{"formula": "MgVO₃", "sg": "Cmcm, no. 63", "case": "Au-on-vanadium substitution, 16.7% Au", "xc": "hybrid DFT (HSE06)", "mean separation between the doped site and its nearest neighbour (NN) [angstrom]": 1.971, "volume change per atom [%]": -1.723}
{"formula": "Si₈CGe₇", "sg": "Cm, no. 8", "case": "Sb-on-Si substitution (site 6 of 6), 1 in 24", "xc": "DFT (r2SCAN)", "remark": "doubtful: a label or description may not fit the structure that was computed", "mean separation between the doped site and its nearest neighbour (NN) [angstrom]": 2.582}
{"formula": "La₃Al₂", "sg": "P4/mbm, no. 127", "case": "Ga-on-Al substitution, 12.5% Ga", "xc": "DFT (r2SCAN)", "remark": "doubtful: differences from other cells or methods may come from unequal k-meshes, smearings or other settings", "mean separation between the doped site and its nearest neighbour (NN) [angstrom]": 2.596}
{"formula": "beta-CuCNS", "sg": "P6₃mc, no. 186", "case": "Rh-on-Cu substitution, 25% Rh", "xc": "DFT (r2SCAN)", "remark": "doubtful", "mean separation between the doped site and its nearest neighbour (NN) [angstrom]": 2.134}
{"formula": "CsSbF₄", "sg": "C2, no. 5", "case": "O-on-F substitution (1-fold site), 1 in 16", "xc": "DFT (r2SCAN)", "mean separation between the doped site and its nearest neighbour (NN) [angstrom]": 1.963, "volume change per atom [%]": -1.484}
{"formula": "SrCa₂TeO₆", "sg": "R-3, no. 148", "case": "H-on-O substitution, 1 in 18", "xc": "hybrid DFT (HSE06)", "remark": "doubtful: a label or description may not fit the structure that was computed", "mean separation between the doped site and its nearest neighbour (NN) [angstrom]": 2.283}
{"formula": "KZn₂BO₃Br₂", "sg": "R32, no. 155", "case": "As-on-O substitution, 1 in 12", "xc": "hybrid DFT (HSE06)", "mean separation between the doped site and its nearest neighbour (NN) [angstrom]": 2.031, "volume change per atom [%]": 0.542}
{"formula": "Rb₂NbF₆", "sg": "P-3m1, no. 164", "case": "O-on-F substitution, 1 in 18", "xc": "DFT (r2SCAN)", "mean separation between the doped site and its nearest neighbour (NN) [angstrom]": 1.752}
{"formula": "Cs2RbGaF6", "sg": "Fm-3m", "case": "Cl substituting for F, 1 in 18", "xc": "DFT (r2SCAN)", "mean separation between the doped site and its nearest neighbour (NN) [angstrom]": 2.404, "volume change per atom [%]": 4.815}